When KFeCl3 (Pnma) is calculated with r²SCAN+rVV10, the density is 2.92 g/cm³, the energy above competing phases is -34 meV/atom and the cohesive energy is 3.61 eV/atom.
We ran r2SCAN meta-GGA on Sr2LuAsO6 (C2/m) and found that its density is 6.86 g/cm³, its energy above competing phases is 51 meV/atom and its cohesive energy is 5.64 eV/atom.
When Na5AuF4 (R-3m) is calculated with r²SCAN+rVV10, the density is 4.76 g/cm³, the cohesive energy is 3.68 eV/atom and the states at Fermi level is 0.069 per eV per atom.
We ran r²SCAN+U on CrTiSiO5 (P-1) and found that its density is 4.13 g/cm³ and its energy above competing phases is 6 meV/atom.